Calculated properties

MoTaSi<sub>4</sub>C<sub>6</sub> (space group P3m1) by PBEsol (remark: without LO-TO splitting) → highest phonon wavenumber at q = 0 (without LO–TO splitting) 799 cm-1
CoRuScP<sub>2</sub> (space group I-4m2) by HISS+SOC → DOS within ~0.2 eV of E<sub>F</sub> 0.252 states/eV per atom
Zn<sub>2</sub>Cd<sub>2</sub>Se<sub>3</sub>Te (space group Pm), +2.25% shear strain between [001] and [010] by HLE16 → theoretical VBM–CBM gap 1.80 eV
MgGeN2 (space group I-42d), -2.4% biaxial strain in the (110) plane by PET-OMat-S (machine-learned potential) → average volume per atom 11.7 A^3/atom
BiAg2GaS4 (space group I-4) by r2SCAN+D3(BJ)-ATM (remark: doubtful) → average electron effective mass 0.71 m0
CdPb<sub>4</sub>STe<sub>4</sub> (space group R-3m), +1.6% biaxial strain in the (0001) plane by PBEsol (remark: without LO-TO splitting) → highest phonon wavenumber at q = 0 (without LO–TO splitting) 180 cm-1
AgPdMg<sub>4</sub> (space group P4/mmm) by AM05 → average volume per atom 18.5 A^3/atom
SnNbTiC (space group P-6m2) by PBEsol → frequency of the lowest Γ-point optical mode (negative values denote imaginary frequencies) 71.86 cm-1, phonon-limited in-plane resistivity ρ<sub>ab</sub> at room temperature 20.27 μΩ cm, phonon-limited resistivity along the c axis at room temperature 62.52 μΩ cm, electron-phonon coupling constant λ 0.538, mean free path l<sub>e</sub> of conduction electrons at room temperature 5.219 nm